Simulation summary

Formula & Space group & Theory & Result \\
\hline
Cd3MnSe4 & P-43m & r2SCAN+rVV10 & maximum on-site magnetic moment 4.30 Bohr magnetons; net magnetization 0.00 T; energy gain of the FM state over the most stable alternative spin configuration -9 meV per magnetic atom \\
V$_2$ReO$_6$ & P$\bar{3}$1m, no. 162 & r2SCAN & average volume per atom 10 Å^3/atom \\